HfHF2 → HfHF + F (gas phase) by ωB97M-V//ωB97X-D3(BJ) (remark: not checked against measurements; spin-contaminated) => bond dissociation energy at 0 K 6.96 eV
CHF2CF2 → C2HF3 + F (gas phase), parent molecule: 1,1,2,2-tetrafluoroethyl radical by ωB97M-V//ωB97X-D3(BJ) (remark: not checked against measurements) => bond dissociation energy at 0 K 2.53 eV
the gas-phase dissociation GaMe2(GeH3) → GaMe(GeH3) + CH3 by ωB97M-V//ωB97X-D3(BJ) (remark: not checked against measurements) => bond dissociation energy at 0 K 3.14 eV
reaction Ca(OH)2(g) → Ca(OH)(g) + OH(g) by CCSD(T)//ωB97X-D3(BJ) (remark: not checked against measurements) => bond dissociation energy at 0 K 4.77 eV
the gas-phase dissociation HfPh(OMe)3 → Hf(OMe)3 + Ph by ωB97M-V//ωB97X-D3(BJ) (remark: not checked against measurements) => bond dissociation energy at 0 K 3.90 eV
gas-phase dissociation SiMe2F(NHSiMe3) → SiMe2F + NHSiMe3 by B2GP-PLYP-D3(BJ)//ωB97X-D3(BJ) (remark: not checked against measurements) => bond dissociation energy at 0 K 5.15 eV
the gas-phase dissociation IrMeF2 → IrMeF + F by r2SCAN-D4//ωB97X-D3(BJ) (remark: not checked against measurements; a ground state's spin is unsure) => bond dissociation energy at 0 K 4.79 eV
the gas-phase dissociation MoO2(NH2)2 → MoO(NH2)2 + O by ωB97M-V//ωB97X-D3(BJ) (remark: not checked against measurements; a ground state's spin is unsure) => bond dissociation energy at 0 K 6.45 eV